lanthanum tin iodide La₅Sn₃I (P6₃/mcm), 119Sn Mössbauer effect by r2SCAN -> Sn isomer shift δ (vs. CaSnO₃ or SnO₂) 1.88 mm/s, quadrupolar splitting for Sn -0.68 mm/s, Vzz at the Sn nucleus 8.22 ×10²¹ V/m², Sn-site field-gradient asymmetry parameter 0.11
Ag-Au-Sn compound Ag₅AuSn₂ (Pbam), 119Sn Mössbauer effect by r2SCAN -> Sn isomer shift δ (vs. CaSnO₃ or SnO₂) 2.14 mm/s, quadrupolar splitting for Sn -0.04 mm/s